DFT results

crystal  case  method  remark  distance from the attacked Si to the leaving C [Å]  distance from the attacked Si to the molecule's Cl [Å]  distance from the molecule's Cl to the transferred H [Å]  distance from the leaving C to the transferred H [Å]
amorphous Si-O-C network in which 9% of the atoms are C and none are H (model stoichiometry Si42C10O64)  reaction Si-C + HCl → Si-Cl + H-C of one molecule with one Si-C bond, at one 1.88 Å bond picked for a low transition state, with the attacked Si bonded to 2 O and 2 C, and the leaving C to 4 Si at angles of 87°, 109° and 139° to the bond, with the molecule beside it, before it reacts  r2SCAN+rVV10  the glass is a bond-switching model  1.88  4.01  1.29  4.53